Computed values

clean Mo(110) vs. amorphous HfO2 with 6.7 OH/nm², initial uptake of MoO2Cl2 with no inhibitor, precursor at 10 Pa
functional: transition-state theory on r²SCAN+rVV10 (no better than guessing on published processes)
remark: this method missed its lab check on sticking probabilities; first steps on ideal surfaces, not a film's selectivity; one patch of a glass that a learned potential made; this approach missed its lab check on selectivity; uptake on Mo(110) may be too high
log10(R_Mo(110)/R_HfO2) for uptake at 250 °C: 0.0
log10(R_Mo(110)/R_HfO2) for uptake at 400 °C: 0.0
log10(R_Mo(110)/R_HfO2) for uptake at 550 °C: 0.0